formula & space group & method & remark & formation energy [eV/atom] \\
\hline
Ta2NbAg6 & R-3m & DFT-r2SCAN & - & 0.3 \\
BaSrZnSeO$_{6}$ & F-43m & DFT-HSE06 & - & -1.8 \\
Ni$_{4}$Au$_{2}$Cu$_{3}$ & C2/m & MACE-MPA-0 (machine-learned potential) & - & 0.1 \\
Mg$_{2}$CuNiGe$_{2}$ & Ibam & DFT-PBEsol & - & -0.3 \\
RbGa$_{2}$F$_{7}$ & Cmmm & DFT-HSE06 & doubtful: it includes the strain energy of another functional's geometry & -2.7 \\
HfZr$_{2}$PtAu$_{2}$Al$_{3}$ & Amm2 & DFT-r2SCAN & - & -0.9 \\
Sc$_{4}$TaP$_{4}$N & Immm & DFT-PBEsol & - & -1.3 \\
ScAg$_{4}$ & I4/m & r²SCAN+SOC & doubtful: it includes the strain energy of another functional's geometry & -0.2 \\
CdZnS$_{2}$ & Cm & PET-MAD-S 1.6 (machine-learned potential) & - & -0.9 \\
Zr$_{8}$Au & I4/mmm & r²SCAN+SOC & doubtful: it includes the strain energy of another functional's geometry & -0.1 \\
V$_{2}$Fe$_{3}$Si & P6$_{3}$/mmc & DFT-r2SCAN & - & -0.2 \\
V4Co4Si3Ge & P-43m & DFT-PBEsol & - & -0.6 \\